Computed values

Dy₄VMn₃BeB₁₅ (No. 6) (double counting: fixed, bands: r2scan, kelvin: 600) was studied in r2SCAN+DMFT at 600 K with a fixed double counting, paramagnetic, with an assumed rate for phonons, where its ρ_DMFT(600 K) equals 446 μΩ cm.

Within Boltzmann equation in r2SCAN+rVV10, Tl₂PdAs₄Se₆S₂ (No. 8) is found to have an off-diagonal fraction κ_OD/κ_L at 300 K (BTE, r2SCAN) of 46.73 %, a ratio of maximum to minimum directional lattice thermal conductivity at 300 K from the Boltzmann transport equation with the r2SCAN functional of 2.08, a lowest directional κ_L at 300 K (r2SCAN, phonon BTE) of 0.18 W/m-K, an average phonon linewidth-to-frequency ratio at 300 K from the Boltzmann transport equation with r2SCAN of 6.24 % and a r²SCAN+rVV10 κ_l,avg at T = 300 K of 0.28 W/m-K.

Within r2SCAN+U, MnTi2O5 (Cc) is found to have a cell volume per atom of 11 A^3/atom.

Within DFT (r2SCAN), PbBi₆O₁₂ (No. 2) is found to have a compression modulus of 71 GPa.

SrSc₂Se₄ (No. 10) was studied in r2SCAN+rVV10, where its calculated density equals 4.37 g/cc, its ΔE vs. competing phases equals 44 meV per atom and its E_coh equals 5.10 eV/atom.

CuBeF₄ (No. 15) (temperature: 300) was studied in hybrid DFT (HSE06) (remark: without scattering by spins), where its largest eigenvalue of the κ_l tensor at 300 K (HSE06 + BTE) equals 4.85 W/m-K, its HSE06-BTE average κ_lat at 300 K with no isotope scattering equals 3.15 W/m-K, its 300 K lattice thermal conductivity (LTC) along a from the Peierls–Boltzmann equation using HSE06 equals 3.21 W/m-K, its lattice thermal conductivity along the b axis at 300 K from the Boltzmann transport equation with HSE06 equals 3.32 W/m-K and its lattice thermal conductivity along the c axis at 300 K (BTE, HSE06) equals 2.37 W/m-K.

The (010) surface of Si2Te3 (P1) was studied in DFT (r2SCAN), where its surface energy equals 0.0 J m⁻².

Cs₃CuO₃ (No. 2) was studied in r2SCAN+U, where its cell volume per atom equals 23 A^3/atom.

Within Boltzmann equation in r2SCAN, Ra₃La(BO₃)₃ (No. 148) (temperature: 300) is found to have a r2SCAN direction-averaged lattice thermal conductivity κ_L at 300 K of 0.94 W/m-K, a lowest directional κ_L at 300 K (r2SCAN, phonon BTE) of 0.90 W/m-K, a ratio of maximum to minimum directional lattice thermal conductivity at 300 K from the Boltzmann transport equation with the r2SCAN functional of 1.12, an average phonon linewidth-to-frequency ratio at 300 K from the Boltzmann transport equation with r2SCAN of 4.94 % and an off-diagonal fraction κ_OD/κ_L at 300 K (BTE, r2SCAN) of 30.88 %.

LiAg₂SbSeS₃ (No. 14) was studied in DD-r2SCANH with spin-orbit coupling, where its calculated E_gap equals 2.1 eV.

Within DFT (r2SCAN), YMg5Pd (Cmcm) (spin-orbit: if heavy) is found to have a phonon-limited resistivity at 300 K along the most conductive direction (r2SCAN, with any spin-orbit correction) of 8.99 μΩ cm, a resistivity along the most resistive direction divided by that along the least resistive (r²SCAN, any spin-orbit correction included) of 2.72, a phonon-limited resistivity at 77 K from the Ziman formula (r2SCAN, including any spin-orbit correction) of 2.51 μΩ cm, a d ln ρ_e-ph/dT at T = 300 K (r2SCAN, SOC-corrected where applicable) of 0.361 % per K, an electron mean free time in the Drude model at 300 K of 18.3 fs and a ħω_p (r²SCAN) of 4.19 eV.

ZnHf₂S₄ (No. 227) (anion: S) was studied in DFT (r2SCAN), where its hydrolysis energy (forming H₂S) equals -1.64 eV per H₂O.

Within hybrid DFT (HSE06), In2SbP (I-42d) is found to have a cell volume per atom of 30 A^3/atom.

Pd₂PtZnAl₂ (No. 26) was studied in DFT (r2SCAN), where its calculated density equals 10.29 g/cc, its ΔE vs. competing phases equals 53 meV per atom, its E_coh equals 4.59 eV/atom and its density of states at the Fermi level equals 0.35 per eV per atom.

GdNi₂O₄ (No. 227) was studied in DFT (r2SCAN), where its calculated E_gap equals 0.0 eV.

Within r2SCAN+U, Cu₃SiO₄ (No. 121) is found to have a calculated density of 5.30 g/cc and a ΔE vs. competing phases of 104 meV per atom.

Within DFT (r2SCAN), Be₁₂BC₅ (No. 164) (spin-orbit: if heavy) is found to have a phonon-limited resistivity at 300 K along the most conductive direction (r2SCAN, with any spin-orbit correction) of 21.66 μΩ cm, a resistivity along the most resistive direction divided by that along the least resistive (r²SCAN, any spin-orbit correction included) of 1.31, a phonon-limited resistivity at 77 K from the Ziman formula (r2SCAN, including any spin-orbit correction) of 0.28 μΩ cm, a phonon-limited temperature coefficient of resistivity α (300 K) of 0.641 % per K, a Drude momentum relaxation time of electrons at 300 K in r2SCAN, with any spin-orbit coupling correction included of 24.9 fs and a Drude plasma energy at the r2SCAN level, with any correction for the spin-orbit interaction of 2.89 eV.

The (100) facet of SrPd₂Al₂ (No. 129) was studied in DFT (r2SCAN), where its workfunction equals 3.6 eV.

The (010) surface of Cd2InAsS2 (Cmc21) was studied in r2SCAN+rVV10, where its surface energy equals 0.5 J m⁻².

Within hybrid DFT (HSE06), Si3P4 (C2/m) is found to have a formation energy from the elements of -0.1 eV/atom.

Ca₃Cu₂O₅ (No. 71) was studied in r2SCAN+U, where its calculated density equals 4.48 g/cc and its ΔE vs. competing phases equals 6 meV per atom.

Ca2RhVO6 (P21/c) was studied in r2SCAN+U, of the electrons alone, at long wavelengths, where its double refraction equals 0.105 and its refraction index equals 3.364.

Within DFT (r2SCAN), the (100) surface of Ag3SbTe4 (I-42m) (remark: perhaps lowered by a distortion) is found to have a surface energy of 0.2 J m⁻².

Within r2SCAN+rVV10, ZnSi₂S (No. 160) is found to have a calculated density of 3.22 g/cc, a ΔE vs. competing phases of 118 meV per atom and an E_coh of 3.97 eV/atom.